Within PBE+D3(BJ), ordered SnS1.5Se0.5 (P-1, triclinic) is found to have a lattice constant a of 3.714 Å, a lattice constant b of 6.421 Å and a lattice constant c of 12.30 Å.